First-principles data

Experiment gives unstrained SiC (3C, F-43m) a smallest direct gap of 6.0 eV (298 K). Within WC, 3C-SiC (+1.6% uniaxial strain along [110]) is found to have a calculated lowest direct band-gap energy E_dir of 4.338 eV. Cu (Fm-3m) was studied in AM05, where its density of states within about 0.4 eV of the Fermi energy equals 0.319 states/eV per atom.